Calculated properties

At the r²SCAN+rVV10 level, a surface O atom (bonded to Si, and to Al of the adsorbate; 0.3 Å below the adsorbate-free surface's top heavy atom) beside the adsorbed product of the step O-AlMe(OiPr)* → O-AlHMe* + Me2C=O (earlier: AlMe2(OiPr) monomer binds at O-H and loses Me as CH4) on α-cristobalite SiO2(101) with 4.9 single silanols per nm² (coverage 0.61 per nm²) (remark: the product may have lower forms) shows a d_O-Si of 1.59 Å and an interatomic distance of the O-Al bond (substrate to adsorbate) of 1.74 Å.

According to HSE06, La on Al's site next to interstitial O in alpha-Al2O3 (R-3c) (charge -1, spin 1/2, about C1 symmetry, nucleus: La with 10 O at 2.16 to 2.97 Å, part of the defect, 2.44 Å from the atom with the most spin) (remark: this charge is never the stable one; the isotropic part lacks core polarization) has a ¹³⁹La isotropic hyperfine coupling constant of -2.56 MHz and an anisotropic ¹³⁹La hyperfine coupling constant b (A∥ = a + 2b) of 4.14 MHz.

According to rev-vdW-DF2, Ir in place of one Al atom 4.1 Å below the Al/Co-terminated CoAl(110) surface (remark: this method missed its lab check on pure metals) has a substitutional energy of Ir at the Al site (μ_Ir and μ_Al from the pure solids) of 2.29 eV.

According to harmonic transition-state theory on r²SCAN+rVV10//rev-vdW-DF2, the reaction N(CH3)2* → CH3NCH2* + H* on Al/Cu-terminated θ-CuAl2(101) (remark: the same calculation in rev-vdW-DF2 missed its lab check on barriers) has a log10(kf/s⁻¹) at 200 °C of -2.5, a log10(kf/s⁻¹) at 300 °C of 0.3, a log10(kf/s⁻¹) at 400 °C of 2.3 and a log10 of the reverse rate constant in s⁻¹ at 300 °C, per site at unit coverages of 3.6.

According to HSE06, As on Ga's site near the interface of Al2O3 on As-terminated GaAs(001) (5.2 Å into the GaAs from interface 2, the lower As-terminated (001) face of GaAs against Al2O3, at a site bonded to 4 As, Fermi level at the VBM of GaAs, against grey As and α-Ga) (remark: one site in one model; a hybrid's energy for a metal is a doubtful reference; not checked against measurements) has a ΔEf, charge state +2 of 1.47 eV, a ΔEf, charge state +1 of 1.79 eV and a ΔEf, charge state 0 of 2.42 eV.

According to a mean-field microkinetic model on optB88-vdW//rev-vdW-DF2 (worse than guessing on published processes), thermal ALD of copper onto Cu(111) with alternating Cu(P(CH₃)₃)Cp and H₂O pulses, precursor first (doses: 10 Pa for 2 s then 100 Pa for 10 s, with 5 s purges) (remark: this model missed its lab check; the precursor already loosens a ligand as it lands; the model has no sink for the precursor's carbon, so any that stays limits growth; saturation is unsure, as dense layers rebuild the surface; no growth of Cu, with solid C favoured; that may be false, as this functional puts deposition too far uphill; not yet steady) has a net GPC (Cu, 300 °C) of 0.027 atoms/nm².

At the PBEsol ΔSCF on r²SCAN+rVV10 geometries level, an F atom (bonded to Hf of the surface; F-surface Hf 2.01 Å) of reacted NF3 (split into NO (with O from the slab, with no bond to the surface) and 3 × F (on Hf)) on fluorinated m-HfO₂(001) with 7.6 bridging F/nm² (coverage 0.95 × 10¹⁴ cm⁻²) (remark: its lab check passed, but had no case like this; one of several forms of this termination; the surface is metastable, as it has a lower form; other products may be lower) shows a F 1s BE (vs. E_vac of the adsorbate-free surface, one-point calibration to experiment) of 689.80 eV.

According to HSE06, an S atom substituted for the As of an As dangling bond backed by one As, one Ga and one In, near the interface of Al₂O₃ on As-terminated In₀.₅Ga₀.₅As(001) (1.3 Å from interface 2 on the In₀.₅Ga₀.₅As side, bottom As-terminated In₀.₅Ga₀.₅As(001) surface in contact with Al₂O₃) (remark: one site in one model) has a total spin magnetisation in charge state -2 of 0.00 μ_B, a minimum bond length at the S atom (S–Ga bond), charge state -2 of 2.255 Å and a net atomic charge on the S atom from IAO population analysis, charge state -2 of -0.42 e.

At the RPBE//r²SCAN+rVV10 level, the reaction N-H* + N-Hf(NH2)3* → (N)2Hf(NH2)2* + NH3 (condensation; following N-H* + HfCl4 → N-HfCl3* + HCl and then N-HfCl3* + NH3 → N-HfCl2(NH2)* + HCl and then N-HfCl2(NH2)* + NH3 → N-HfCl(NH2)2* + HCl and then N-HfCl(NH2)2* + NH3 → N-Hf(NH2)3* + HCl; the grafted Hf is bonded to one NH and one NH2 of the surface) on AlN(101̄0) surface terminated by one NH₂ per top-layer Al and one H per top-layer N (cell cross-section 0.93 nm² parallel to the surface) (remark: not checked against measurements; the path ends above the lowest product, and the step's own rise may be far lower) shows an energetic span δE, max(Ej − Ei) with state j after state i, desorption included of 0.94 eV.

According to HSE06 on r²SCAN geometries, an O atom (bonded to 1 In and 3 Zn; 3.84 Å from the defect) at an O vacancy holding one H (charge +1; as H on metal; the missing O was bonded to 1 In and 3 Zn; nearest metals In at 1.8 Å, Zn at 2.1 Å, Zn at 2.3 Å, Zn at 3.1 Å and Zn at 3.3 Å) in amorphous indium zinc oxide with an atomic In:Zn ratio of 1:1 (remark: such values missed their lab check; a learned potential made the glass; includes a lasting rearrangement of the glass) has a nuclear quadrupole coupling constant C_Q of ¹⁷O of 3.03 MHz.

According to DD-r²SCAN, P_O in monoclinic Ga₂O₃ (O site, CN = 3 (Ga), d_avg = 1.91 Å, M = 1 μB (q = 0), 0 μB (q = -1)) (remark: one charge is never the lowest (negative U)) has a (-1/0) level relative to the valence band maximum of 3.58 eV and a (-1/0) level's depth below the conduction band minimum of 1.96 eV.

According to r²SCAN on r²SCAN+rVV10 geometries, a surface Al atom (bonded to 6 Ru and 4 Al, and to Mg of the adsorbate; 0.1 Å below the adsorbate-free surface's top heavy atom; one of 2 alike) beside intact adsorbed MgCp2 on clean (110) surface of RuAl (coverage 1.00 × 10¹⁴ cm⁻²) (remark: partly dissociated, with a bond stretched by over 18%; at best metastable, as a reacted form is lower) has a Bader charge on Al in the ground state of 1.75 e and a final-state Bader charge of Al, including the core-hole charge of 0.30 e.

According to r²SCAN+rVV10, a top Al atom (originally bonded to 5 F) carrying 2 CF3COO (the surface has 2 F fewer) on α-AlF₃(011̄2) (CN = 5 site) (simulation cell with a 1.92 nm² cross-section parallel to the surface) (remark: a state may be metastable) has a Bader atomic charge of Al of 2.65 e, a net Bader charge of all ligands of -1.74 e, a displacement of the Al atom away from the surface of 0.21 Å, a shortest bond length between the Al atom and the surface of 1.77 Å and a remaining back-bond count of the Al atom to the surface of 4.

According to r²SCAN, C on As's site at the Ga core of the Frank partial of vacancy type in GaAs (F-43m) (Burgers vector 1/3⟨111⟩, line along ⟨110⟩, fault plane (111), lowest core structure found, one defect per 16.0 Å of line) (remark: not checked against measurements; includes the potential of a charged line, which depends on the cell) has a charge transition level ε(+1/-1) at the dislocation core, relative to the bulk VBM of 0.23 eV.

At the r²SCAN level, an O vacancy near the interface of amorphous Al2O3 on amorphous SiO2 (0.9 Å into the amorphous SiO2 from interface 1, total charge 0, reaction: Si-Si + H2O → Si-OH + H-Si) (remark: one path at one site in one model; an end point may not be fully relaxed; the path dips below its end; the products have a lower arrangement; not checked against measurements) shows an energy of reaction (final minus initial state) of 0.70 eV.

At the HSE06 on r²SCAN geometries level, an O atom (bonded to 1 Ga and 2 Zn; 2.91 Å from the defect) at an O vacancy holding one H (charge +1; as H on metal; the missing O was bonded to 2 Ga and 1 Zn; nearest metals Ga at 1.8 Å, Zn at 2.2 Å, Ga at 2.9 Å, Zn at 3.1 Å and Zn at 3.2 Å) in amorphous In-Ga-Zn-O (In:Ga:Zn = 1:1:2) (remark: such values missed their lab check; a learned potential made the glass; includes a lasting rearrangement of the glass; the sign means little, as η is near 1) shows a nuclear quadrupole coupling constant C_Q of ¹⁷O of 5.37 MHz.